| crystal | space group | case | theory | result |
|---|---|---|---|---|
| Au₂In₃Sn | R3m | uniaxial [11̄00] strain of +1% | PET-OMAD-S (machine-learned potential) | strain energy per atom 0.231 meV atom⁻¹; axial stress under uniaxial loading (tensile positive) 0.326 GPa |
| GeSb₂S₄ | R3m | (0001) plane strained biaxially by +1.5% | DFT (LDA) | strain energy per atom 3.402 meV atom⁻¹; half-trace of the in-plane stress tensor (compression negative) 1.615 GPa |
| CoCu₅Sn₆ | P3̄m1 | uniaxial [11̄00] strain of -1% | PET-OMat-S (machine-learned potential) | strain energy per atom 0.397 meV atom⁻¹; axial stress under uniaxial loading (tensile positive) -0.668 GPa |
| Zr₂SnPtSe₈ | - | 2D sheet, +1.6% uniaxial strain along the shortest lattice vector | GFN1-xTB (tight binding) | strain energy per atom 1.168 meV atom⁻¹; uniaxial stress as force per unit width (positive for tension) 0.615 N/m |
| ZnS (zinc sulphide) | P6₃mc | (0001) plane strained biaxially by +3% | Stillinger-Weber (force field) | strain energy per atom 10.50 meV atom⁻¹; half-trace of the in-plane stress tensor (compression negative) 3.054 GPa |
| FeNiSi2 | P21 | +1% uniaxial strain along [100] | SevenNet-0 (machine-learned potential) | strain energy per atom 0.412 meV atom⁻¹; axial stress under uniaxial loading (tensile positive) 1.200 GPa |
| SnZrO₃ | R3m | (0001) plane strained biaxially by -1% | PET-MAD-S 1.6+D3(BJ) (machine-learned potential) | strain energy per atom 2.416 meV atom⁻¹; half-trace of the in-plane stress tensor (compression negative) -2.677 GPa |
| SnGeO₄ | Cmmm | uniaxial [100] strain of +1.5% | DFT-PBE | strain energy per atom 2.170 meV atom⁻¹; axial stress under uniaxial loading (tensile positive) 4.471 GPa |